| Compound | System | Method | Remark | Adsorption energy (negative if bound) [eV] |
|---|---|---|---|---|
| Mo(C6H6)2 adsorbed on H-terminated Si(100)-(2×1) with one H per dimer atom | not dissociated, surface concentration 0.85E14 cm-2 | HSE06-D3//r2SCAN+rVV10 | not checked against measurements; the gap nearly closes, so it's sensitive to the cell and method | -0.71 |
| SiBr4 adsorbed on amorphous Al2O3 with 7.2 OH per nm² | coverage 0.90 per nm², intact | ωB97M-V//r2SCAN+rVV10 | not checked against measurements; one small patch, and a learned potential made the glass; the surface is metastable, as it has a lower form; at best metastable, as a reacted form is lower in r2SCAN+rVV10 | -1.01 |
| SiHMe3 adsorbed on α-cristobalite SiO2(101) with 4.9 single silanols per nm² | coverage 0.61 per nm², intact | r2SCAN+rVV10 | this method missed its lab check | -0.42 |
| HBr on Ru(0001) with every fcc hollow filled by H | not dissociated, surface concentration 0.99E14 cm-2 | vdW-DF2 | not checked against measurements | -0.17 |
| Ru(EtCp)2 adsorbed on chlorinated monoclinic HfO2(-111), with 2.3 terminal Cl and 6.9 bridging Cl per nm² | coverage 0.76 per nm², intact | rev-vdW-DF2//r2SCAN+rVV10 | not checked against measurements | -0.61 |